With WC, we obtain for SrCa2As2 (P-3m1) a calculated electronic band gap of 1.50 eV. With r2SCAN, we obtain for PtAg3 (Pm-3m) (+2% biaxial strain in the (111) plane) (remark: doubtful) a mean Fermi velocity ⟨vF⟩ of 10.07 10⁵ m/s. With PET-MAD-S 1.6 (machine-learned potential), we obtain for orthorhombic Ni2Al3 (#71) a frequency of the lowest Γ-point optical mode (negative values denote imaginary frequencies) of 98.11 cm⁻¹. With r2SCAN, we obtain for HfTiO4 (I41md) an atomic volume of 11.5 A^3/atom. With MACE-MPA-0 (machine-learned potential), we obtain for monoclinic Y2Hf2O7 (yttrium hafnate) (#12) an atomic volume of 16.6 A^3/atom. With PBEsol, we obtain for orthorhombic YAlO3 (yttrium orthoaluminate) (#74) an effective mass of electrons of 0.78 m_e. With PET-OMAD-S (machine-learned potential), we obtain for cubic IrPtMo6 (#200) (remark: without LO-TO splitting) a highest Γ-point phonon frequency of 255 cm⁻¹. Calculations on monoclinic CuYS2 (#10) with PBEsol yield a frequency of the lowest Γ-point optical mode (negative values denote imaginary frequencies) of 91.59 cm⁻¹. Calculations on Ti4ZrN4 (I4/m) (-3% biaxial strain in the (001) plane) with MACE-MPA-0 (machine-learned potential) yield a frequency of the lowest Γ-point optical mode (negative values denote imaginary frequencies) of 162.3 cm⁻¹. With r²SCAN+rVV10, we obtain for rhombohedral CdSe (cadmium selenide) (#160) a calculated electronic band gap of 1.03 eV. As measured, CdSe (P63mc) has a band gap of 1.8 eV (0 K). With HSE06+D3(BJ), we obtain for NiS2 (P-3m1) a density of states within about 0.2 eV of the Fermi energy of 0.303 states/eV per atom and a mean Fermi velocity ⟨vF⟩ of 4.534 10⁵ m/s. With WC, we obtain for MgCd2S3 (P3m1) (+3.6% biaxial strain in the (0001) plane, other dimensions held) a calculated electronic band gap of 1.30 eV. With MACE-MPA-0 (machine-learned potential), we obtain for orthorhombic ordered In0.25Al0.75P0.75As0.25 (#25) (P = 4.5 GPa) an atomic volume of 21.6 A^3/atom. Calculations on orthorhombic SnHgS (#31) with sX-LDA yield a calculated Eg^dir of 1.304 eV and a hole eff. mass (directional harmonic avg.) of 0.334 m_e. Calculations on rhombohedral ZrMgN2 (#166) ((0001) plane strained biaxially by +2%) with PBEsol yield a calculated Eg^dir of 2.053 eV. Calculations on Ba2AgAs (R-3m) with PBEsol yield a calculated electronic band gap of 0.59 eV.